Crystal; Space group; Case; Theory; Remark; Hafnium-177 hyperfine interaction tensor eigenvalue closest to zero [MHz]; Hafnium-177 hyperfine interaction tensor eigenvalue with the middle absolute value [MHz]; Principal component of A(¹⁷⁷Hf) with the largest absolute value [MHz]
m-HfO2; -; Tc on Hf's site, charge 0, spin 3/2, about C1 symmetry, nucleus: Hf with 7 O at 2.04 to 2.22 Å, 3.17 Å from the atom with the most spin; HSE06; "hardly checked against measurements for such a metal; the isotropic part lacks core polarization"; 9.28; 9.74; 10.9
HfZrO4; Pc; C on O's site next to Sc on Hf's site, polar orthorhombic phase, Hf and Zr in alternate (001) planes, charge 0, spin 1/2, on the O site with 2 Hf and 1 Zr at a mean 2.11 Å, about C1 symmetry, nucleus: Hf with 6 O at 2.09 to 2.39 Å and 1 C at 2.23 Å, 2.23 Å from the atom with the most spin; HSE06; "this charge is never the stable one; the isotropic part lacks core polarization"; 194; 195; 244